(100)-oriented GeSi₂ surface (space group I4̄m2), 5.9 Å slab, dangling bonds saturated with H by PBE => ionization energy 4.79 eV
SnS2, sheet by PBE+D3 => ionization energy 7.06 eV
zirconium dioxide, (010) surface slab, ~10 Å thick, outermost O replaced by Se by LDA => ionization energy 6.72 eV
boron phosphide, two-dimensional crystal by r2SCAN => ionization energy 5.26 eV
ordered Zr₀.₅Ti₀.₅O₂, (001) surface slab, approximately 8 Å in thickness, {001}-oriented in the parent tetragonal frame, sulfur in place of the outermost oxygen by PBE => ionization energy 6.81 eV
indium monotelluride, two-dimensional crystal by HSE06 => ionization energy 5.81 eV
(010)-oriented Sb₂SeTe₂ surface (space group Pm), thickness t = 10.5 Å by rSCAN => ionization energy 5.05 eV
ZnSnBr₆ (space group R3), two-dimensional crystal, 2-layer-thick film by PBE+D3(BJ) => ionization energy 7.07 eV